DFT results

1. WO3 (space group P-421m), Sn substituting for W, 1 in 8: r2SCAN (remark: doubtful: the cells may differ in a second way, such as a distortion that only some of them made, so their differences needn't come from the stated change) lattice constant c 3.871 Å, change in volume per atom 1.535 %
2. CaPbTi2O6 (space group P4mm): r2SCAN (remark: doubtful) lattice constant c 8.325 Å